crystal; space group; case; functional; result
Al2 C4 Nb3 Ti3; P-3m1; -; PBEsol; "lattice parameter along the a axis 3.078 Å; lattice parameter c 18.78 Å"
C1 Ge3 Si2; Imm2; bismuth dopant on a germanium site (next to 2 C), 16.7% Bi doping; LDA; "lattice parameter along the a axis 3.864 Å; b-axis length 10.99 Å; lattice parameter c 5.185 Å; ⟨d_NN⟩ (dopant site, 2-fold coordination) 2.485 Å; relative change in mean atomic volume 7.259 %"